DFT results

| crystal | space group | system | method | remark | result |
|---|---|---|---|---|---|
| LiIn7 | Fm-3m | - | DFT (PBEsol) | doubtful | density of electronic states g(E) within roughly 0.2 eV on either side of the Fermi level 0.417 states/eV per atom |
| TaCo3 | P6_3/mmc, no. 194 | - | hybrid DFT (HSE06) | - | density of electronic states g(E) within roughly 0.2 eV on either side of the Fermi level 0.502 states/eV per atom |
| Sc5Bi4Se | I4/m | - | DFT (PBEsol) | - | density of electronic states g(E) within roughly 0.2 eV on either side of the Fermi level 0.338 states/eV per atom |
| CrFe5Al2 | I4/mmm, no. 139 | +2.4% [001] uniaxial strain | DFT (PBEsol) | - | density of electronic states g(E) within roughly 0.2 eV on either side of the Fermi level 0.928 states/eV per atom; spin polarisation near the Fermi level 32.97 %; maximum site-projected spin moment 2.182 μB; E_MCA (positive: easy axis, negative: easy plane) 0.010 meV per atom; magnetocrystalline anisotropy energy density (positive for an easy axis) 0.142 MJ/m³; orbital magnetic moment of the most magnetic element 0.021 μB |
| Cd3SnS3Te | Amm2 | - | DFT (LDA) | - | density of electronic states g(E) within roughly 0.2 eV on either side of the Fermi level 0.147 states/eV per atom |
| Ti2Cu3 | P4/nmm, no. 129 | +1.2% biaxial strain parallel to (001) | DFT (r2SCAN) | - | density of electronic states g(E) within roughly 0.2 eV on either side of the Fermi level 0.341 states/eV per atom; spin polarisation near the Fermi level -3.96 %; maximum site-projected spin moment 0.338 μB; E(ε) − E(0) 2.689 meV per atom; mean in-plane stress (negative in compression) 2.691 GPa |
| TaIr2 | Cmmm, no. 65 | - | v2-sregTM | - | density of electronic states g(E) within roughly 0.2 eV on either side of the Fermi level 0.476 states/eV per atom |
| Zr4TaN4 | I4/m, no. 87 | +3% biaxial strain parallel to (001) | DFT (r2SCAN) | - | density of electronic states g(E) within roughly 0.2 eV on either side of the Fermi level 0.346 states/eV per atom; E(ε) − E(0) 38.19 meV per atom; mean in-plane stress (negative in compression) 14.70 GPa |